DFT-PBEsol run on AgAuInPd (I-4m2), Cd_Pd center, 12.5% Cd finished: lattice constant a = 4.184 Å, lattice constant c = 7.834 Å, mean distance from the doped site to its 12 nearest neighbours = 2.931 Å, change in volume per atom = 1.293 %